| Crystal | Case | Theory | Remark | Surface binding energy of the solute relative to a substitutional site in bulk Mo, negative for binding, at the most stable site on either fracture surface [eV] |
|---|---|---|---|---|
| Ga at the Σ19 symmetric tilt grain boundary of bcc Mo with boundary plane (116) and tilt axis [1-10] | 1 solute atom per 0.61 nm² | DFT (r2SCAN) | not checked against measurements | -1.85 |